Simulation summary

crystal, symmetry, system, functional, remark, result
Ti2AlC, P6_3/mmc, "(11-20) slab, MAX-phase structure, 12.2 Å slab, relaxed in the 1×1 cell, cut between atomic planes 1.53 Å apart, with Ti, Al and C outermost on both sides, for the Al atom 0.49 Å below the outermost atom", r2SCAN, may depend on the slab's thickness; r2SCAN probably overstates the clean faces' magnetism, z − z_bulk (z along the outward surface normal) -0.52 Å; in-plane shift Δr∥ from the bulk lattice site 0.32 Å; QTAIM atomic charge -0.80 e; nearest-neighbor Al-Al distance 2.7 Å; atomic magnetic moment 0.01 μ_B
decomposition SiIOCH(CH3)2* → CH3CH(CH3)O* + SiI* on Si/Ti-terminated C54-structured TiSi2(131) (axes a < b < c), -, -, optB88-vdW//rev-vdW-DF2, the same calculation in rev-vdW-DF2 missed its lab check, activation barrier relative to the adsorbed reactant 0.39 eV
single-layer WS2 nanosheet, -, "one impact of a neutral 25 eV H atom, 0 K slab, normal-incidence trajectory whose line lies 0.49 Å from S at the top and 1.42 Å from W 1.6 Å under the top, taken at the projectile's force maximum", r²SCAN+rVV10 on r²SCAN geometries, "not checked against measurements; the pseudopotentials make the closest collision's repulsion too low; one trajectory, not a mean", potential energy relative to the slab at rest and the projectile at infinity 23.13 eV
Pd at the Σ17 (530)[001] symmetric tilt grain boundary in bcc Mo, -, one solute atom per 0.87 nm², PBEsol, only its sign in r2SCAN was checked against measurements, "Rice-Wang strengthening energy per solute atom (positive = strengthening, negative = embrittling), solute in its most stable site on either fracture surface -0.77 eV"
the gas-phase dissociation LaCl3(py) → LaCl3 + pyridine, -, py: pyridine, PBE0-D3(BJ)//ωB97X-D3(BJ), not checked against measurements, bond dissociation energy D_0 1.37 eV
"RuCl2(CO)2 + CH4 → RuH(CH3)Cl2(CO)2 (gas phase, oxidative addition)", -, -, r²SCAN-D4//ωB97X-D3(BJ), "the same calculation in ωB97M-V missed its lab check on transition metals' reaction enthalpies; a species has a lower, rearranged form", enthalpy change from reactants to products at 298 K 74.4 kJ/mol
interstitial H in amorphous In-Hf-Zn-O with an In:Hf:Zn atomic ratio of 3:1:2, -, site average, HISS + transition-state theory with r²SCAN prefactors, a learned potential made the glass; not checked against measurements; in r2SCAN it would probably ionise first at some sites, "base-10 logarithm of the transition-state-theory rate (per second) for metal-bound H to hydroxyl conversion over the lowest barrier, q = -1, 100 °C -2.7; base-10 logarithm of the transition-state-theory rate (per second) for metal-bound H to hydroxyl conversion over the lowest barrier, q = -1, 250 °C 1.8; base-10 logarithm of the transition-state-theory rate (per second) for metal-bound H to hydroxyl conversion over the lowest barrier, q = -1, 400 °C 4.3"
amorphous SiOₓ with x = 1.75 (modelled as Si40O70), -, "reaction Si-Si + HBr → Si-Br + H-Si of one molecule with one Si-Si bond, at one 2.32 Å bond picked for a low transition state, with the attacked Si bonded to 3 O and 1 Si, and the leaving Si to 3 O and 1 Si at angles of 104°, 114° and 115° to the bond, before the molecule comes", r²SCAN+rVV10, the glass is a bond-switching model, net atomic charge on the attacked Si (Bader) 2.47 e; Bader charge of the leaving silicon 2.45 e
HZO (HfZrO4), Pc, "tungsten dopant on a hafnium site complexed with an aluminum dopant on a zirconium site, polar orthorhombic phase, Hf and Zr in alternate (001) planes, charge -1, spin 1, about C1 symmetry, nucleus: Zr with 7 O at 2.04 to 2.28 Å, 3.46 Å from the atom with the most spin", DD-PBE0 on HSE06 geometries, -, atomic spin population (Voronoi partitioning) 0.005 electrons
In2O3 (Ia-3) with Mn on 3.12% of the In sites (9.5×10²⁰ cm⁻³), -, "periodic array of neutral dopants, site beside 6 O, at the undoped r2SCAN lattice, site symmetry 2, no spin-orbit coupling", TASK on r²SCAN geometries, "not checked against measurements; another form is close in energy, and other methods may prefer it", calculated mean position of the second-lowest majority-spin Mn d level in the band gap above the VBM 2.34 eV; calculated bottom of the second-lowest majority-spin Mn d level in the gap (above the valence band edge) 2.33 eV; calculated top of the second-lowest majority-spin Mn d level in the gap (above the valence band edge) 2.35 eV; occupation of the second-lowest majority-spin Mn d level in the band gap 0.0 %; share on Mn of the second-lowest majority-spin Mn d level in the gap 56 %
"AlN in the flat-layer P6_3/mmc-type hexagonal structure (planarity imposed), with Mg on 16.7% and Si on 16.7% of cation sites", -, "film constrained in plane to the (0001) net of the wurtzite phase, equibiaxial strain +3%, alloy modeled by one Al32Mg8Si8N48 SQS", r²SCAN+rVV10, -, effective coordination number of Al 4.1; mean bond length at Al sites 1.895 Å; effective coordination number of Mg 4.6; mean bond length at Mg sites 2.021 Å; effective coordination number of Si 3.8; mean bond length at Si sites 1.777 Å
a-ZrSiO4, -, "reaction Si-O + H2 → Si-H + H-O of one molecule with one Si-O bond, single reaction site chosen for low E_product, 1.67 Å bond, first shell of attacked Si: 4 O, of leaving O: 1 Si and 2 Zr, θ at O = 98° and 105° relative to the bond", r²SCAN on r²SCAN+rVV10 geometries, the same calculation in r2SCAN+rVV10 missed its lab check on reaction energies; a learned potential made the glass; the search is unsure in glasses with a metal, "reaction energy ΔE referenced to the isolated molecule and the bare glass, negative if favorable 0.60 eV"
amorphous phase of In-Ga-Zn-O with 2:1:1 cation stoichiometry, -, "Ga atom (bonded to 4 O; 3.67 Å from the defect) at an O vacancy with one H 3.7 Å away (charge -1; as H on metal; the missing O was bonded to 1 In, 1 Ga and 1 Zn; the metals nearest to the vacant site are In at 2.2 Å, In at 2.6 Å, Ga at 3.3 Å, Zn at 3.6 Å and Ga at 3.8 Å)", r2SCAN, "such values missed their lab check; a learned potential made the glass; it may ionize in a larger cell; metals trap two of the electrons, and in HSE06 such forms are almost never as stable as charge +1; includes a lasting rearrangement of the glass", C_Q(⁷¹Ga) 18.8 MHz; EFG asymmetry parameter η 0.58
HBr-modified a-HfO2 (5.0 HBr per nm² added to the bare surface), -, "recoil ejection of H2O from the surface, whole H2O group kicked along the outward surface normal, 1 O–Hf bond to the surface, group's O atom 3.60 Å below the topmost atom, 1.19 nm² cell, 0 K", r2SCAN, not checked against measurements; a learned potential made the glass, neutral H2O removal energy at frozen geometry 1.56 eV
"perovskite-type SrZrO3 with 2 Y and 1 vacancy, both on the Sr sublattice, per 8 formula units", -, "lowest-energy ordering sampled, stress-free Pm structure", DD-PBE0 on r²SCAN+rVV10 geometries, not checked against measurements, calculated VBM–CBM gap 5.9 eV
CH3CNCH3 adspecies on the Al termination of NiAl(100), -, -, r²SCAN+rVV10//rev-vdW-DF2, the same calculation in rev-vdW-DF2 missed its lab check, "ΔEf (vs. CH4(g), NH3(g), H2(g)) 1.69 eV"
InAl3As4, P-43m, "Zn on Al's site, an ordered alloy", HSE06, not checked against measurements, maximum stable charge state 0.00 e; lowest charge state that is stable -1 e
TiBr4* on Br-precovered Al-terminated γ-TiAl(110) (7.3 Br per nm²), -, lateral cell area: 1.37 nm², optB88-vdW//rev-vdW-DF2, the same calculation in rev-vdW-DF2 missed its lab check on clean surfaces; the surface itself rearranges; an adsorbed state may be short-lived; the layer has a lower arrangement that the search missed; may include a further rebuilding of the surface, adsorbate binding energy (negative = attractive) -0.73 eV
GaAl7N8, Cm, "Be on Al's site, an ordered alloy, on the 4b site with 4 N neighbours at a mean 1.89 Å", DD-RSH-CAM, this method missed its lab check, charge-state transition level (+/0) referenced to the VBM 0.32 eV; charge-state transition level (+/0) under the CBM 5.66 eV
the reaction SiBr2Cl2* → SiBr2Cl* + Cl* on Si-terminated ZrSi2(021) (axes c < a < b), -, -, optB88-vdW//rev-vdW-DF2, the same calculation in rev-vdW-DF2 missed its lab check; DFT didn't follow the whole path, "activation barrier relative to the adsorbed reactant 0.22 eV; transition-state level on the energy profile, with the gas-phase reactant as zero -0.34 eV"
Si(100)-(2×1) with Br-saturated dimers (1 Br on each dimer Si), -, "recoil ejection of SiBr from the surface, entire SiBr fragment knocked perpendicularly away from the surface, initially held by 3 Si–Si bonds with its Si atom 2.10 Å lower than the highest atom, lateral cell area 1.18 nm², 0 K", PBEsol on r²SCAN geometries, the same calculation in r2SCAN missed its lab check on differences between elements' cohesive energies, neutral SiBr removal energy at frozen geometry 6.11 eV
ferroelectric LiTaO3, R3c, Cu on Ta's site, DD-RSH-CAM, -, "d_min(Cu–O), q = -3 2.01 Å; Cu displacement from the ideal lattice site, charge state -3 0.10 Å; d_min(Cu–O), q = -4 2.13 Å; Cu displacement from the ideal lattice site, charge state -4 0.10 Å"
"Al_Si at the CoSi2(111) (Si-terminated)/TaN(0001) (WC-type, N-terminated) coincidence interface", -, "one solute atom per 0.86 nm², with TaN strained -2.2% and -2.2% to fit a 7:12 surface-cell match at 10.9° rotation", PBEsol, "not checked against measurements; an idealized interface, with no sites tried inside the TaN; a lower structure may exist; the clean interface may be only metastable", "minimum segregation energy over all sites, relative to a substitutional site in bulk CoSi2 (negative if bound) -0.81 eV"
(101)-oriented alpha-cristobalite SiO2 with 4.9 Q3 Si-OH surface sites per nm², -, "band of the O-H stretch of weakly hydrogen-bonded OH bonded to Si (the higher in wavenumber of 2 such; 2 modes per cell) at the reacting site before the step O-H* + InMe3 → O-InMe2* + CH4, A_cell = 1.6 nm²", PBEsol, -, average interatomic distance in the bonds that stretch 0.979 Å